DFT (r2SCAN) predicts that an amorphous SiO$_2$–HfO$_2$ dielectric stack incorporating a layer of Mg–Pm–O with cation fractions of 50% Mg and 50% Pm (remark: a learned potential made the glass) has a threshold shift of -0.406 V, an added thickness of 2.04 Å and an energy per cation from its crystalline oxide of -0.106 eV. DFT (r2SCAN) gives an amorphous SiO$_2$–HfO$_2$ dielectric stack incorporating a layer of Ba–Mo–O with cation fractions of 75% Ba and 25% Mo (remark: a learned potential made the glass) a threshold shift of -1.13 V, an added thickness of 3.43 Å and an energy per cation from its crystalline oxide of -1.42 eV. DFT (r2SCAN) gives an amorphous SiO$_2$–HfO$_2$ dielectric stack incorporating a layer of Sr–Th–O with cation fractions of 50% Sr and 50% Th (remark: a learned potential made the glass) a threshold shift of -0.810 V, an added thickness of 2.85 Å and an energy per cation from its crystalline oxide of -0.249 eV. DFT (r2SCAN) predicts that an amorphous SiO$_2$–HfO$_2$ dielectric stack incorporating a layer of Ra–Sc–O with cation fractions of 75% Ra and 25% Sc (remark: a learned potential made the glass) has a threshold shift of -1.03 V, an added thickness of 3.30 Å and an energy per cation from its crystalline oxide of -0.939 eV. DFT (r2SCAN) predicts that an amorphous SiO$_2$–HfO$_2$ dielectric stack incorporating a layer of Sn–B–O with cation fractions of 75% Sn and 25% B (remark: a learned potential made the glass) has a threshold shift of -0.077 V, an added thickness of 2.62 Å and an energy per cation from its crystalline oxide of 0.686 eV. DFT (r2SCAN) predicts that an amorphous SiO$_2$–HfO$_2$ dielectric stack incorporating a layer of Ac–Zr–O with cation fractions of 50% Ac and 50% Zr (remark: a learned potential made the glass) has a threshold shift of -0.488 V, an added thickness of 2.98 Å and an energy per cation from its crystalline oxide of -0.223 eV. DFT (r2SCAN) gives an amorphous SiO$_2$–HfO$_2$ dielectric stack incorporating a layer of Mo–Ga–O with cation fractions of 75% Mo and 25% Ga (remark: a learned potential made the glass) a threshold shift of -0.128 V, an added thickness of 3.91 Å and an energy per cation from its crystalline oxide of -0.062 eV. DFT (r2SCAN) gives an amorphous SiO$_2$–HfO$_2$ dielectric stack incorporating a layer of Dy–Zr–O with cation fractions of 50% Dy and 50% Zr (remark: a learned potential made the glass) a threshold shift of -0.228 V, an added thickness of 2.59 Å and an energy per cation from its crystalline oxide of 0.190 eV. DFT (r2SCAN) gives an amorphous SiO$_2$–HfO$_2$ dielectric stack incorporating a layer of Lu–Y–O with cation fractions of 50% Lu and 50% Y (remark: a learned potential made the glass) a threshold shift of -0.373 V, an added thickness of 2.51 Å and an energy per cation from its crystalline oxide of 0.069 eV. DFT (r2SCAN) gives an amorphous SiO$_2$–HfO$_2$ dielectric stack incorporating a layer of Gd–La–O with cation fractions of 50% Gd and 50% La (remark: a learned potential made the glass) a threshold shift of -0.617 V, an added thickness of 2.79 Å and an energy per cation from its crystalline oxide of -0.343 eV. DFT (r2SCAN) gives amorphous SiO2/HfO2 with an oxide layer of 75% Ba and 25% Ca (remark: a learned potential made the glass) a threshold shift of -1.33 V, an added thickness of 2.84 Å and an energy per cation from its crystalline oxide of -1.25 eV. DFT (r2SCAN) gives amorphous SiO2/HfO2 with an oxide layer of 75% Tm and 25% In (remark: a learned potential made the glass) a threshold shift of -0.171 V, an added thickness of 2.51 Å and an energy per cation from its crystalline oxide of 0.237 eV. DFT (r2SCAN) predicts that an amorphous SiO$_2$–HfO$_2$ dielectric stack incorporating a layer of Lu–Nd–O with cation fractions of 75% Lu and 25% Nd (remark: a learned potential made the glass) has a threshold shift of -0.250 V, an added thickness of 2.57 Å and an energy per cation from its crystalline oxide of 0.001 eV.